First-principles data

Formula & Space group & Theory & CIELAB lightness & a* & b* & Chroma in the CIE L*a*b* colour space \\
\hline
hexagonal Fe₂Ge & #189 & r2SCAN & 82 & 0.00 & 7 & 7 \\
hexagonal Zn₂AuRhBa₄ & #187 & r2SCAN+rVV10 & 76 & -1 & 0.00 & 1 \\
YNbGe & P4/nmm & r2SCAN & 75 & 0.00 & -5 & 5 \\
orthorhombic RhNbB₃ & #63 & r2SCAN & 79 & -3 & 3 & 4 \\
rhombohedral Ga₃Ni₄Mn & #166 & r2SCAN & 73 & 1 & 1 & 2 \\
rhombohedral Al₃MoZr₂ & #166 & r2SCAN & 77 & 4 & 0.00 & 4 \\
orthorhombic Pt₂IrMg₃ & #65 & r2SCAN & 85 & 0.00 & 6 & 6 \\
tetragonal Ga₃Lu₅O & #140 & r2SCAN & 80 & -2 & 11 & 12 \\
monoclinic ZnCu₄ & #12 & r2SCAN & 88 & 5 & 15 & 16 \\
La3Al2Ge2 & C2/m & r2SCAN & 75 & -1 & 3 & 3 \\
orthorhombic Ru₅MgY₆ & #71 & r2SCAN & 74 & 4 & 8 & 9 \\
Fe6IrGe & R-3m & r2SCAN & 81 & -1 & 8 & 8 \\
CaMgCuGe2 & I-4m2 & r2SCAN & 73 & -1 & -3 & 3 \\
orthorhombic CuRu₂Y₆ & #71 & r2SCAN & 80 & -2 & 0.00 & 2 \\
monoclinic NiFe & #12 & r2SCAN & 83 & 1 & 3 & 3 \\
NbNiPt5 & P4/mmm & r2SCAN & 81 & 0.00 & -5 & 5 \\
tetragonal BiAg₂Mg₂ & #127 & r2SCAN & 91 & -2 & 2 & 2 \\
orthorhombic Au₃Sc₇N₂ & #65 & r2SCAN & 72 & -5 & 5 & 7 \\
tetragonal AuNbZr₆ & #139 & r2SCAN & 83 & 0.00 & 5 & 5 \\
tetragonal ZnCuMg & #115 & r2SCAN & 87 & 4 & 3 & 5 \\
cubic ordered In₀.₈₇₅Ga₀.₁₂₅ & #225 & r2SCAN & 96 & 1 & -1 & 1 \\
tetragonal PdTi₂Zr & #123 & r2SCAN & 82 & 0.00 & 6 & 6 \\
orthorhombic SnGaCu₄ & #63 & r2SCAN & 86 & 1 & 2 & 2 \\
hexagonal SnCo₃Sc₂ & #194 & r2SCAN & 79 & 3 & 1 & 3 \\
tetragonal Ru₂MgGe₂ & #127 & r2SCAN & 74 & -4 & 7 & 8 \\
orthorhombic AlTi₄N₂ & #63 & r2SCAN & 77 & -1 & 1 & 1 \\
monoclinic YBaBr₄ & #15 & r2SCAN+rVV10 & 35 & 7 & 0.00 & 7 \\
rhombohedral BiRh₃Mg₃ & #166 & r2SCAN & 82 & -4 & 7 & 8 \\
tetragonal Nb₃Ti & #123 & r2SCAN & 77 & 4 & -1 & 4 \\
tetragonal InRh₂Ca & #123 & r2SCAN & 78 & 1 & 6 & 6 \\
trigonal AuBi₃Se₂ & #164 & r2SCAN+rVV10 & 87 & -1 & 2 & 2 \\
YScAu & Pnma & r2SCAN & 74 & 5 & 1 & 5 \\